CCSD(T)//ωB97X-D3(BJ) run on reaction SnH(OH)3(g) + e⁻ → Sn(OH)3⁺(g) + H⁻(g) + e⁻ (remark: not checked against measurements) finished: reaction threshold energy from thermochemistry at 0 K = 10.40 eV
B2GP-PLYP-D3(BJ)//ωB97X-D3(BJ) run on the gas-phase dissociative ionization e⁻ + TiCp(OH) → Ti(OH) + Cp⁺ + 2 e⁻ (remark: not checked against measurements; a ground state's spin is unsure) finished: reaction threshold energy from thermochemistry at 0 K = 12.85 eV
B2GP-PLYP-D3(BJ)//ωB97X-D3(BJ) run on the gas-phase dissociative ionization e⁻ + SnH(OH)3 → SnH(OH)2⁺ + OH + 2 e⁻ (remark: not checked against measurements) finished: reaction threshold energy from thermochemistry at 0 K = 11.52 eV
r2SCAN-D4//ωB97X-D3(BJ) run on gas-phase dissociative electron attachment e⁻ + Mo(NtBu)2Cl2 → Mo(NtBu)Cl2 + NtBu⁻ (remark: not checked against measurements; the double hybrid and the other functionals disagree) finished: reaction threshold energy from thermochemistry at 0 K = 4.18 eV